DFT results

We ran r2SCAN+rVV10 on HfSnPt2Se8 (space group C2/m, #12) and found that its DOS near EF (about ±0.4 eV) is 0.178 states/eV per atom.
We ran GGA-PBEsol on Pt7Ir (space group Fm-3m, #225) and found that its DOS near EF (about ±0.4 eV) is 1.439 states/eV per atom.